Simulation summary

DFT-r2SCAN gives Ag1 Au4 (I4/m) an elastic constant (C16) of -9.7 GPa.
r²SCAN+rVV10 predicts that Ag3 Ge1 Te4 (I-42m) has an elastic constant (C11) of 55.6 GPa, an elastic constant (C12) of 44.5 GPa, an elastic constant (C13) of 45.8 GPa, an elastic constant (C33) of 58.1 GPa, an elastic constant (C44) of 14.4 GPa and an elastic constant (C66) of 13.6 GPa.
DFT-r2SCAN gives Al2 C2 Ca1 (P-3m1) an elastic constant (C11) of 315 GPa, an elastic constant (C12) of 58.1 GPa, an elastic constant (C13) of 48.0 GPa, an elastic constant (C33) of 259 GPa, an elastic constant (C44) of 110 GPa and an elastic constant (C14) of -19.6 GPa.
DFT-r2SCAN predicts that YMn2C2 (Fddd) has an elastic constant (C44) of 57.4 GPa, an elastic constant (C55) of 73.8 GPa and an elastic constant (C66) of 70.4 GPa.
r²SCAN+rVV10 predicts that C20H20CoN2O8 (P-1) has an elastic constant (C11) of 29.9 GPa, an elastic constant (C12) of 13.4 GPa, an elastic constant (C13) of 17.8 GPa, an elastic constant (C22) of 26.3 GPa, an elastic constant (C23) of 25.8 GPa and an elastic constant (C33) of 83.6 GPa.
r²SCAN+rVV10 gives C10H16O10Zn (P-1) an elastic constant (C24) of -2.2 GPa, an elastic constant (C25) of 0.3 GPa, an elastic constant (C26) of 8.8 GPa, an elastic constant (C34) of -1.0 GPa, an elastic constant (C35) of 23.1 GPa and an elastic constant (C36) of 2.8 GPa.
DFT-r2SCAN predicts that Ba3 O7 Ta2 (I4/mmm) has an elastic constant (C11) of 303 GPa, an elastic constant (C12) of 82.7 GPa, an elastic constant (C13) of 80.8 GPa, an elastic constant (C33) of 241 GPa, an elastic constant (C44) of 50.1 GPa and an elastic constant (C66) of 70.3 GPa.
DFT-r2SCAN predicts that Nb8 Ta1 Ti2 (C2/m) has an elastic constant (C44) of 33.6 GPa, an elastic constant (C55) of 39.7 GPa, an elastic constant (C66) of 41.4 GPa, an elastic constant (C15) of 4.9 GPa, an elastic constant (C25) of -6.0 GPa and an elastic constant (C35) of 3.0 GPa.
r²SCAN+rVV10 predicts that Cd1 Sb2 (Pna21) has an elastic constant (C11) of 59.8 GPa, an elastic constant (C12) of 30.7 GPa, an elastic constant (C13) of 29.6 GPa, an elastic constant (C22) of 56.0 GPa, an elastic constant (C23) of 33.2 GPa and an elastic constant (C33) of 56.6 GPa.
DFT-r2SCAN gives Al6 Sc2 Zr1 (P6/mmm) an elastic constant (C11) of 211 GPa, an elastic constant (C12) of 57.5 GPa, an elastic constant (C13) of 50.3 GPa, an elastic constant (C33) of 157 GPa and an elastic constant (C44) of 88.9 GPa.
DFT-r2SCAN gives Mo3 Nb4 Ru1 (Pmmm) an elastic constant (C11) of 413 GPa, an elastic constant (C12) of 143 GPa, an elastic constant (C13) of 138 GPa, an elastic constant (C22) of 353 GPa, an elastic constant (C23) of 199 GPa and an elastic constant (C33) of 352 GPa.
DFT-r2SCAN gives Ag2MgInF7 weberite an elastic constant (C11) of 141 GPa, an elastic constant (C12) of 67.8 GPa, an elastic constant (C13) of 53.5 GPa, an elastic constant (C22) of 104 GPa, an elastic constant (C23) of 55.7 GPa and an elastic constant (C33) of 86.7 GPa.